We ran SevenNet-0 (machine-learned potential) on CuNi3Al4 (P4/mmm) and found that its elastic constant C44 is 38.28 GPa. When rutile SnO₂ (P4₂/mnm) is calculated with LDA, the formation enthalpy is -1.91 eV atom⁻¹. Experimentally, it has a formation enthalpy of -577.6 kJ/mol (298 K). We ran PBEsol on WS₃ (P6/mmm) (at 6 GPa) and found that its DOS near EF (about ±0.4 eV) is 0.529 states/eV per atom. When ScInO₃ (R32) is calculated with MACE-MPA-0 (machine-learned potential), the bulk elastic modulus is 160 GPa. We ran PBE on PbSn₄Ge₃ (Pm) (sheared by +2.25% between the [010] and [001] axes) and found that its DOS near EF (about ±0.2 eV) is 0.106 states/eV per atom. We ran HSE06@PBE on SnSi5 (C2/m) (+3% biaxial strain in the (100) plane) and found that its calculated band gap is 0.75 eV. We ran MS2 on In₂RhLi (Fm3̄m) (remark: doubtful: it includes the strain energy of another functional's geometry) and found that its formation enthalpy is -0.48 eV atom⁻¹. We ran MS2 on NbVN2 (P-6m2) and found that its atomic volume is 9.7 Å³ per atom.